GGA-PBEsol gives the (111) surface of Ru3Pt in Pm-3m (4.4 Å film) an avg. NN distance r_NN of 2.557 angstrom, a slab thickness d between the centres of the outermost atoms of 2.138 angstrom and a minimum interatomic distance of 2.523 angstrom.

GGA-PBE gives the Fe_{Mn} defect in 2-manganese tetraphosphide (x_Fe = 25%) a total spin magnetic moment of the cell of 0.936 μ_B and a maximum site-projected spin moment of 0.639 μ_B.

HSE06@PBE predicts that K2S (dipotassium sulfide) in No. 225 has a calculated bandgap of 3.2 eV.

MACE-MPA-0+D3(BJ) (machine-learned potential) predicts that the H_{i}^× defect in LaAlO3 (lanthanum aluminum oxide) in No. 74 (40-atom cell, chemical potentials of the pure elements) has a defect formation energy of 1.1 eV.

GGA-PBEsol gives the Ga_{Sc} defect in orthorhombic perovskite scandium orthoaluminate (1 out of 8) a cell parameter a of 5.194 angstrom, a lattice parameter b of 7.212 angstrom, a cell parameter along the c axis of 4.932 angstrom, an avg. dopant–NN distance (8 neighbors) of 2.291 angstrom and a relative variation of the volume per atom of -0.424 %.

PBEsol+D3(BJ) gives a (11-20) slab of ordered In0.8Al0.2As in No. 160 (thickness t = 8.5 Å) (remark: doubtful: it includes the strain energy of another functional's geometry) a surface energy σ of 0.8 J/m2.

GGA-PBE predicts that a (100) slab of CuCo in No. 12 (thickness t = 16.5 Å) has a DOS near E_F (about ±0.2 eV) of 0.900 states/eV per atom, a spin polarisation of the electronic states near the Fermi level of -62.29 % and a maximum site-projected spin moment of 1.698 μ_B.

revPBE gives Au substituting for Pt in Pt in Fm-3m (1 in 27) (remark: doubtful: it includes the strain energy of another functional's geometry) an energy of substitution of 0.3 eV.